Formula	Space group	Theory	Remark	Mixing enthalpy with respect to P-62m Zr3Ti3GaSb2 and P-62m Zr3Ti3GaBi2 [meV/atom]
Zr3Ti3GaBiSb	P-6	DFT (LDA)	doubtful: it includes the strain energy of another functional's geometry	1.516